Computed values

transition-state theory on optB88-vdW//r²SCAN+rVV10 predicts that bis(ethylcyclopentadienyl)ruthenium adsorbed on a full inhibitor layer of pentanenitrile (bound by BuCN → C5H8N* + ½ H2; 2.5 per nm²), less one molecule per cell, on bare Ru(0001) surface (10 Pa gas pressure, 1.57 nm² cell) (remark: not checked against measurements; with estimated vibrations) has a log10 of the equilibrium fractional coverage by the intact molecule, ignoring reactions (250 °C) of -1.7.
transition-state theory on rev-vdW-DF2//r²SCAN+rVV10 gives bis(ethylcyclopentadienyl)ruthenium adsorbed on a full inhibitor layer of hexamethyldisilazane (bound by SiMe3(NHSiMe3) → Si2C6H18N* + ½ H2; 1.7 per nm²), less one molecule per cell, on TiN(100) (clean surface) (10 Pa gas pressure, 1.78 nm² cell) (remark: not checked against measurements; with estimated vibrations) a log10 of the equilibrium fractional coverage by the intact molecule, ignoring reactions (250 °C) of -4.0.
transition-state theory on r²SCAN+rVV10 predicts that tetrakis(dimethylamido)hafnium adsorbed on a full inhibitor layer of 3-hexyne (bound by hexyne → C6H9* + ½ H2; 3.3 per nm²) on bare Mo(110) surface (10 Pa gas pressure, 1.54 nm² cell) (remark: not checked against measurements; with estimated vibrations) has a log10 of the equilibrium fractional coverage by the intact molecule, ignoring reactions (250 °C) of -8.7.
transition-state theory on rev-vdW-DF2//r²SCAN+rVV10 gives MoF6 adsorbed on a full inhibitor layer of (dimethylamino)trimethylsilane (bound by SiMe3(NMe2) + H* → SiC3H9* + C2H7N; 2.7 per nm²), less one molecule per cell, on OH-terminated amorphous Al₂O₃ (7.2 OH nm⁻²) (10 Pa gas pressure, 1.11 nm² cell) (remark: not checked against measurements; one patch of a glass that a learned potential made; the slab has a lower form; with estimated vibrations) a log10 of the equilibrium fractional coverage by the intact molecule, ignoring reactions (400 °C) of -8.6.
transition-state theory on rev-vdW-DF2//r²SCAN+rVV10 gives H2O adsorbed on a full inhibitor layer of (diethylamino)trimethylsilane (bound by SiMe3(NEt2) + H* → SiC3H9* + C4H11N; 2.5 per nm²) on OH-terminated amorphous HfO₂ (6.7 OH nm⁻²) (10 Pa gas pressure, 1.19 nm² cell) (remark: r2SCAN+rVV10 missed its lab check on layers' densities and losses; one patch of a glass that a learned potential made) a log10 of the equilibrium fractional coverage by the intact molecule, ignoring reactions (250 °C) of -4.6.
transition-state theory on optB88-vdW//r²SCAN+rVV10 predicts that RuO4 adsorbed on a full inhibitor layer of butyltrihydroxysilane (bound by Si(nBu)(OH)3 + NH2* → SiC4H11O3* + NH3; 3.4 per nm²) on amorphous Si3N4 with 4.3 NH2 and 4.3 NH per nm² (1.16 nm² cell, gas at 10 Pa) (remark: not checked against measurements; one patch of a glass that a learned potential made; the slab has a lower form; with estimated vibrations) has a log10 of the equilibrium fractional coverage by the intact molecule, ignoring reactions (250 °C) of -7.1.
transition-state theory on r²SCAN+rVV10 gives isopropoxodimethylaluminium adsorbed on a full inhibitor layer of butanethiol (bound by BuSH → C4H9S* + ½ H2; 6.1 per nm²) on bare Cu(111) surface (10 Pa gas pressure, 1.48 nm² cell) (remark: not checked against measurements; with estimated vibrations) a log10 of the equilibrium fractional coverage by the intact molecule, ignoring reactions (250 °C) of -10.7.
transition-state theory on rev-vdW-DF2//r²SCAN+rVV10 predicts that (dimethylamino)trimethylsilane adsorbed on Si(100)-(2×1), with one H on each dimer atom (1.18 nm² cell, gas at 10 Pa) (remark: not checked against measurements) has a log10 of the equilibrium fractional coverage by the intact molecule, ignoring reactions (250 °C) of -9.2.
transition-state theory on r²SCAN+rVV10 gives (2,4-dimethylpentadienyl)(ethylcyclopentadienyl)ruthenium adsorbed on a full inhibitor layer of (dimethylamino)trimethylsilane (bound by SiMe3(NMe2) + H* → SiC3H9* + C2H7N; 0.7 per nm²) on SiOCH model surface of methylated a-SiO₂ (2.8 Si-CH₃/nm², 1.4 OH/nm²) (10 Pa gas pressure, 1.45 nm² cell) (remark: not checked against measurements; one patch of a glass that a learned potential made; the slab may have a lower form; with estimated vibrations) a log10 of the equilibrium fractional coverage by the intact molecule, ignoring reactions (250 °C) of -9.1.
transition-state theory on rev-vdW-DF2//r²SCAN+rVV10 predicts that HfCl4 adsorbed on a full inhibitor layer of ethanol (bound by EtOH → C2H5O* + ½ H2; 6.7 per nm²) on bare W(110) surface (10 Pa gas pressure, 1.48 nm² cell) (remark: not checked against measurements; with estimated vibrations) has a log10 of the equilibrium fractional coverage by the intact molecule, ignoring reactions (250 °C) of -9.8.
transition-state theory on optB88-vdW//r²SCAN+rVV10 gives SiHCl3 adsorbed on bare Si₀.₅Ge₀.₅(100) in the p(2×2) buckled-dimer reconstruction (10 Pa gas pressure, 1.22 nm² cell) (remark: not checked against measurements; one random arrangement of the alloy) a log10 of the equilibrium fractional coverage by the intact molecule, ignoring reactions (250 °C) of -7.8.
transition-state theory on r²SCAN+rVV10 predicts that MoF6 adsorbed on bare C54-TiSi2(001) (1.57 nm² cell, gas at 10 Pa) (remark: not checked against measurements; a lower, reacted state exists; includes a rearrangement of the surface; the adsorbed molecule has a nearly broken bond; the slab has a lower form) has a log10 of the equilibrium fractional coverage by the intact molecule, ignoring reactions (250 °C) of 0.0.